r²SCAN+rVV10 run on Rh3Ca2 (Immm) finished: energy of formation = -0.33 eV/atom
LDA run on RbCdYBr6 (P312) (remark: doubtful: it includes the strain energy of another functional's geometry) finished: energy of formation = -1.77 eV/atom
PBEsol run on Zr4C2SbP (P-6m2) finished: energy of formation = -1.04 eV/atom
LAK run on Rh2TaB4 (Immm) (remark: doubtful: it includes the strain energy of another functional's geometry) finished: energy of formation = -0.51 eV/atom
r²SCAN+D3(BJ)-ATM run on Cu3Rb2KP2 (R-3m) finished: energy of formation = -0.37 eV/atom
r²SCAN+D4 run on Cs2K3NaH4Cl2 (C2) finished: energy of formation = -0.91 eV/atom
MACE-MPA-0 (machine-learned potential) run on Pd2AuSn (Fm-3m) finished: energy of formation = -0.38 eV/atom
AM05 run on NaKTl2Br4 (Cmmm) (remark: doubtful: it includes the strain energy of another functional's geometry) finished: energy of formation = -1.25 eV/atom
optB86b-vdW run on Al4Ga2PdLa (P4/mmm) finished: energy of formation = -0.63 eV/atom
RPA@r²SCAN run on Rh2LaB2C (I4/mmm) finished: energy of formation = -0.59 eV/atom
LDA run on GaInMg2Ag4 (P4/mmm) (remark: doubtful: it includes the strain energy of another functional's geometry) finished: energy of formation = -0.18 eV/atom
LDA run on ZrWVN2 (Cc) (remark: doubtful: it includes the strain energy of another functional's geometry) finished: energy of formation = -1.19 eV/atom